## Ta1 V1 W1 (space group Imma)
r2SCAN meta-GGA results
shear modulus G: 103 GPa
Young's modulus (Y): 271 GPa

## 2H-barium cobaltite
r2SCAN meta-GGA results
shear modulus G: 34 GPa
Young's modulus (Y): 93 GPa

## Mn3 O12 Se4 (space group P2_1/c)
r²SCAN+U+rVV10 results
shear modulus G: 21 GPa
Young's modulus (Y): 54 GPa

## Rb2S (space group Pnma)
r²SCAN+rVV10 results
shear modulus G: 8 GPa
Young's modulus (Y): 21 GPa

## Nd3TaO7 (space group Cmcm)
r²SCAN+rVV10 results
shear modulus G: 83 GPa
Young's modulus (Y): 209 GPa

## zinc blende beryllium selenide
r²SCAN+rVV10 results
shear modulus G: 57 GPa
Young's modulus (Y): 139 GPa

## K1 O6 S1 V1 (space group P2_12_12_1)
r²SCAN+U results
shear modulus G: 16 GPa
Young's modulus (Y): 40 GPa

## Pt3 Si4 Sr2 Zn1 (space group P-4m2)
r²SCAN+rVV10 results
shear modulus G: 52 GPa
Young's modulus (Y): 136 GPa

## Sn3 Zr5 (space group P6_3/mcm)
r2SCAN meta-GGA results
shear modulus G: 59 GPa
Young's modulus (Y): 151 GPa

## C1 La3 Sb1 (space group P6_3/mmc)
r2SCAN meta-GGA results
shear modulus G: 25 GPa
Young's modulus (Y): 62 GPa

## Nd2 Pt8 Si1 (space group Amm2)
r2SCAN meta-GGA results
shear modulus G: 65 GPa
Young's modulus (Y): 175 GPa

## Ba1 Pt1 (space group P6_3/mmc)
r2SCAN meta-GGA results
shear modulus G: 19 GPa
Young's modulus (Y): 51 GPa

## HfPd5Ge (space group P4/mmm)
r2SCAN meta-GGA results
shear modulus G: 68 GPa
Young's modulus (Y): 180 GPa

## Co7 Pd6 (space group R-3m)
r2SCAN meta-GGA results
shear modulus G: 68 GPa
Young's modulus (Y): 184 GPa

## Nd2MgNi2 (space group P4/mbm)
r2SCAN meta-GGA results
shear modulus G: 25 GPa
Young's modulus (Y): 67 GPa

## Cr1 Nb1 O14 P4 (space group P1)
r²SCAN+U results
shear modulus G: 43 GPa
Young's modulus (Y): 107 GPa

## F6 Mn1 Sr1 (space group R-3)
r²SCAN+U results
shear modulus G: 10 GPa
Young's modulus (Y): 25 GPa

## Ba6 Li2 Zn1 (space group Fmmm)
DFT-LDA results
shear modulus G: 9 GPa
Young's modulus (Y): 21 GPa

## Ba2Cu2ThTe5 (space group C2/m)
r²SCAN+rVV10 results
shear modulus G: 22 GPa
Young's modulus (Y): 57 GPa

## Cu2 Ni1 O3 (space group Pmmn)
r²SCAN+U results
shear modulus G: 61 GPa
Young's modulus (Y): 158 GPa

## Sc2Ni3P4 (space group P-4m2)
r2SCAN meta-GGA results
shear modulus G: 84 GPa
Young's modulus (Y): 213 GPa

## In2GaAs3 (space group I-4m2)
r²SCAN+rVV10 results
shear modulus G: 33 GPa
Young's modulus (Y): 85 GPa

## lutetium stannate (Lu2Sn2O7) (space group Fd-3m)
r2SCAN meta-GGA results
shear modulus G: 105 GPa

## zirconium trisulfide (ZrS3) (space group P2_1/m)
r²SCAN+D4 results
shear modulus G: 24 GPa
Young's modulus (Y): 60 GPa

## strontium squarate (SrC4O4) (space group I4/mcm)
r²SCAN+rVV10 results
shear modulus G: 31 GPa
Young's modulus (Y): 80 GPa

## hP12-WB2 (space group P63/mmc)
r2SCAN meta-GGA results
shear modulus G: 238 GPa
Young's modulus (Y): 578 GPa

## C1 N2 Ti6 (space group P4_2/mnm)
r2SCAN meta-GGA results
shear modulus G: 131 GPa
Young's modulus (Y): 326 GPa

## Dy4 Hg5 Zn2 (space group P2/m)
r²SCAN+rVV10 results
shear modulus G: 28 GPa
Young's modulus (Y): 74 GPa

## iron(II) oxide (FeO) (space group C2/c)
r²SCAN+U results
shear modulus G: 63 GPa
Young's modulus (Y): 167 GPa
expt.: FeO (cubic, Fm-3m): shear modulus 46.8 GPa (single crystal, isotropic average from single-crystal constants, nonstoichiometric wüstite, zero-pressure value of linear fit, GHz ultrasonic interferometry)

## As1 Te3 Zr3 (space group P2_1/m)
r²SCAN+rVV10 results
shear modulus G: 40 GPa
Young's modulus (Y): 99 GPa

## In2 S1 Te2 (space group Cc)
r2SCAN meta-GGA results
shear modulus G: 12 GPa
Young's modulus (Y): 29 GPa

## rock salt scandium monoselenide (space group Fm-3m)
DFT (PBEsol) results
shear modulus G: 44 GPa
Young's modulus (Y): 114 GPa